Calculated properties

Hf2BAs (space group Cmcm) was studied in r2SCAN, where its density equals 11.28 g/cm³, its mean distance to the nearest neighbour equals 2.479 Å, its lattice constant a equals 3.640 Å, its lattice constant b equals 20.78 Å, its lattice constant c equals 3.447 Å and its mean distance from the Hf site to its first shell of neighbours equals 2.660 Å.
Ta₂Nb₂VC₅ (space group R3m) was studied in vdW-DF-C09 (remark: doubtful: it includes the strain energy of another functional's geometry), where its energy of formation equals -0.67 eV per atom.
Within GW (G₀W₀@r2SCAN), InSc3N4 (space group R3m) is found to have a calculated band gap of 2.66 eV.
Ni2InSn (space group Ama2) (at 4 GPa) was studied in LDA, where its calculated band gap equals 0.00 eV.